Calculated properties

formula  space group  case  functional  density of states within about 0.2 eV of the Fermi level [states/eV per atom]  energy relative to the unstrained cell [meV/atom]  shear stress [GPa]
NbRu2Al3  No. 123  [001]–[100] shear strain: +2.25%  GGA-PBEsol  0.742  2.793  2.806